Calculations on the (001) T′-neodymium cuprate surface (on: anion) with r2SCAN yield a H adsorption energy at an anion site of -1.73 eV. With r2SCAN, we obtain for Pt10As3Te17 in P1 an atomic volume of 25.0 Å^3/atom. With r2SCAN, we obtain for a dilute P solute in PtGe2 in Pa-3 a P solution enthalpy of -0.67 eV, an enthalpy of solution of P at saturation of 0.02 eV, a relaxation volume of the P solute of -4.9 Å^3 and a ΔH_sol(saturation) − ΔH_sol(elemental reference) of 0.68 eV. Calculations on MgWRuOs in F-43m with r2SCAN yield an atomic volume of 14.6 Å^3/atom. Calculations on Mg3W2O10 in Pbcn with r2SCAN+U (remark: the magnetic order is undecided) yield a site magnetic moment (max.) of 0.84 Bohr magnetons, a saturation magnetic polarisation J_s of 0.14 T and a min(E_non-FM) − E_FM of 0.0 meV per magnetic atom. With r2SCAN, we obtain for BaAc4P4S in I4/m a crystal density of 6.28 g/cc, an energy relative to competing phases of 35 meV/atom and an atomization energy per atom of 5.11 eV atom⁻¹. Calculations on MnTi3O6 in P1 with r2SCAN+U yield a shear modulus of 72 GPa and a Young's modulus of 191 GPa. Calculations on the (001) surface of HfTi2N3 in Cmmm with r2SCAN yield an E_surf of 1.56 J m-2. Calculations on CsSc13Hf2Se12S12 in P2/m with r2SCAN+rVV10 yield an atomic volume of 26.8 Å^3/atom. With r2SCAN, we obtain for Ra2BaLaPd4 in P21/m a bulk modulus B of 32 GPa. With r2SCAN, we obtain for Li2BiCu4O8 in I4/mmm a net magnetization of 0.00 Bohr magnetons per atom. With PBEsol, we obtain for the (151) C49 titanium disilicide surface a work function Φ of 4.36 eV. In the lab, TiSi2 (Fddd) shows a work function of 4 eV (approximate mid-value of reported values). Calculations on Mg3Mo2F12 in P-421m with r2SCAN yield a bulk modulus B of 72 GPa. Calculations on K2Ba4O5 in R-3m with r2SCAN+rVV10 yield an atomic volume of 20.6 Å^3/atom. With r2SCAN+rVV10, we obtain for lithium tetrasilicate (Li2Si4O9) in Pbcn a crystal density of 2.49 g/cc, an energy relative to competing phases of 26 meV/atom and an atomization energy per atom of 6.10 eV atom⁻¹. Calculations on In3Se2S in Pnnm with r2SCAN+rVV10 yield a crystal density of 5.83 g/cc, an energy relative to competing phases of 15 meV/atom and an atomization energy per atom of 3.39 eV atom⁻¹. Calculations on Na2Cd3GeO6 in C2/m with HSE06 yield a calculated E_gap of 2.19 eV. Calculations on Sc5O2N3 in C2/m with r2SCAN yield a bulk modulus B of 204 GPa. With r2SCAN, we obtain for Zr3NiP2 in Pnma an atomic volume of 16.8 Å^3/atom. With r2SCAN, we obtain for Mo3C2 in Pnma a crystal density of 9.23 g/cc, an energy relative to competing phases of 128 meV/atom, an atomization energy per atom of 6.44 eV atom⁻¹ and a density of states at the Fermi level of 0.45 per eV per atom. With rev-vdW-DF2, we obtain for Cs2Th2As3 in P-6m2 an atomic volume of 39.1 Å^3/atom. With r2SCAN, we obtain for La7Gd9Si8O40 in P1 (remark: the magnetic order is undecided) a net magnetization of 0.11 Bohr magnetons per atom. With r2SCAN+rVV10, we obtain for the (011) Cs2PtGe2 surface in P-1 an E_surf of 0.39 J m-2. Calculations on CsRu8Si6As2 in P4/mmm with r2SCAN yield an enthalpy of formation of -0.57 eV atom⁻¹. With r2SCAN+rVV10, we obtain for BiScO4 in I41md a crystal density of 6.85 g/cc, an energy relative to competing phases of 40 meV/atom and an atomization energy per atom of 5.21 eV atom⁻¹. Calculations on CdNiHf2O7 in Cmcm with r2SCAN yield a shear modulus of 108 GPa and a Young's modulus of 276 GPa. Calculations on the (011) Cu7Se4 surface in Pnma with r2SCAN yield a work function Φ of 5.16 eV. Calculations on Cu3Pt2Ta2O12 in Pn-3 with r2SCAN+U yield a shear modulus of 105 GPa and a Young's modulus of 274 GPa. Calculations on SnSiO3 in P21/c with HSE06 yield a calculated E_gap of 3.55 eV. Calculations on ordered Ba0.25Ca0.75Mg2N2 in P-3m1 with r2SCAN yield a shear modulus of 72 GPa and a Young's modulus of 177 GPa. With r2SCAN, we obtain for the (111) Cu2NiAl surface in P4/mmm (slab: large) an E_ad of H using r²SCAN of -0.52 eV, a CH3 adsorption energy (r2SCAN) of 0.73 eV and a r2SCAN adsorption energy of H relative to that of CH3 of -1.25 eV. Calculations on Ra6AgS5 in P21/m with r2SCAN+rVV10 yield a bulk modulus B of 33 GPa.